Crystal & Theory & Result \\
\hline
oxygen on two atomic layers of nickel supported on the (111) face of copper (strain +2%) & BEEF-vdW (Quantum ESPRESSO, free layers: 2, k points: 12, layers: 4) & adsorption energy of atomic oxygen at 1/4 monolayer coverage -2.46 eV \\
O₂ on 1/2 ML O/Mo(110) & BEEF-vdW (VASP, free layers: 2, k points: 12, layers: 4) & activation energy for O₂ dissociation 0.00 eV; dissociative adsorption energy of O₂ -6.33 eV; Φ before O₂ adsorption 5.55 eV \\
gallium dopant replacing silicon at site 3 of atomic plane 3 (coordinated by 4 Si) at the interface between silicon and amorphous Ni₀.₅₀Si₀.₅₀, sample 4 & r2SCAN (VASP, unrelaxed, k points: 8) & energy of segregation from the bulk -0.24 eV; electron barrier height shift 0.230 eV \\
substitutional Se on Ge site 7 (3 Ti, 2 Ge and 1 Si neighbors) in plane 1 of the amorphous Ti₀.₅₀(Si,Ge)0.50/Si₀.₅Ge₀.₅ contact (wide sample 3) & DFT (r2SCAN) & dopant-induced volume change 2.49 Å3; post-dopant-removal residual energy 0.00080 eV; absolute residual ΔV after dopant removal 0.014 Å3 \\
As substituting for Ge in plane 4 (site 3, 1 Ge and 3 Si neighbors) at the a-Ti₀.₅₀(Si,Ge)0.50/Si₀.₅Ge₀.₅ interface, sample 6 & HSE06 + SOC & energy of segregation from the bulk -0.66 eV; electron barrier height shift -0.650 eV \\
O adsorbed on the Rh/Tc/Rh(111) sandwich structure & the mean of r2SCAN and BEEF-vdW & adsorption energy of atomic oxygen at 1/4 monolayer coverage -1.74 eV; differential O chemisorption energy (1/4 → 1/2 ML) -1.04 eV; energy to exchange the top two layers with adsorbed oxygen -0.37 eV/atom \\
elementary diffusion step of arsenic along O–Si(IV)–O at the SiO₂/Si(111) interface with +0.1% applied strain (model A, around site 14, Si–O–Si bridge angles 139° and 118°) & r2SCAN (CP2K, on a learned potential's structure, spin orbit: False) & formation energy referenced to the atom in crystalline Si 3.78 eV \\
S-doped Cu Σ5(210) grain boundary (substitution at the loose site) & r2SCAN (our DFT code, on a learned potential's structure) & specific resistance γ_R 0.865 fΩ m² \\
O₂ on bare Pd_ML/Pt(111) & r2SCAN (VASP, free layers: 2, k points: 12, layers: 4) & activation energy for O₂ dissociation 0.00 eV; dissociative adsorption energy of O₂ -2.62 eV; Φ before O₂ adsorption 5.12 eV \\
oxygen on a monolayer of Tc on Rh on Re(0001) & HSE06 (our DFT code) & adsorption energy of atomic oxygen at 1/4 monolayer coverage -3.74 eV; ΔWF at 1/4 ML coverage -0.19 eV \\
adsorbed oxygen on a single-layer Fe skin on Cu(111) & BEEF-vdW (VASP) & adsorption energy of atomic oxygen at 1/4 monolayer coverage -3.15 eV; ν(O–surface) at 1/4 ML coverage 462 cm⁻¹ \\
Sb for Si in plane 1 (site 1, with 3 Ge and 1 Si as neighbours) at a contact of amorphous Ti0.50(Si,Ge)0.50 on Si0.5Ge0.5, sample 15 & HSE06 + SOC & energy of segregation from the bulk -1.26 eV; electron barrier height shift -0.380 eV \\